A surface W atom (bonded to 2 H, O and 10 W; 1.2 Å below the adsorbate-free surface's top heavy atom) beside the adsorbed product of the step H2 → H* + H* (H2 dissociates at a bond to H) on W(110) with half a monolayer of O adsorbed at three-fold hollows in a (2×1) pattern (adsorbate coverage of 0.88 per nm²) was studied in RPBE ΔSCF on r²SCAN+rVV10 geometries (remark: its lab check passed, but had no case like this; the product may have lower forms), where its core-level W 4f7/2 binding energy (from the Fermi level, calibrated to one measured line) equals 31.61 eV and its core-level W 4f7/2 binding-energy shift (relative to the substrate's own line) equals 0.22 eV.
Within r²SCAN ΔSCF on r²SCAN+rVV10 geometries, a W atom (in F4W; bonded to 4 F, and to 2 O of the surface) of the adsorbed product of the step WF5* → WF4* + F* (earlier: WF6 dissociates at its bond to F) on bare wurtzite ZnO(10-10) surface (adsorbate coverage of 0.75 per nm²) (remark: its lab check passed, but had no case like this; its calibration, in a metal, may not carry over; the product may have lower forms; less sure, as electrons probably drifted into a level that the hole pulls down; functionals disagree widely; less sure for a transition metal in a compound) is found to have a core-level W 4f7/2 binding energy (from the vacuum level of the adsorbate-free surface, calibrated to one measured line) of 41.45 eV.
A W atom (in F5W; bonded to 5 F, and to Ir of the surface) of the adsorbed product of the step WF6 → WF5* + F* on clean Ir(111) (adsorbate coverage of 0.98 per nm²) was studied in RPBE ΔSCF on r²SCAN+rVV10 geometries (remark: its lab check passed, but had no case like this; its calibration, in a metal, may not carry over; the product may have lower forms; less sure for a transition metal in a compound), where its core-level W 4f7/2 binding energy (from the Fermi level, calibrated to one measured line) equals 34.02 eV.